First-principles data

We ran PBEsol on rescaled r2SCAN geometries on a free-standing 1.15 nm thick (111) film of Al (Fm-3m) (5 atomic layers, 300 K, current along [10-1]) (remark: not checked against measurements) and found that its ballistic conductance per unit width G/W is 20.5 G₀/nm, its Sharvin conductance per unit area is 1.37 ×10¹⁵ S/m², its bulk-normalized ballistic conductance per area is 0.943 and its conductivity relative to bulk at the same constant relaxation time is 0.792.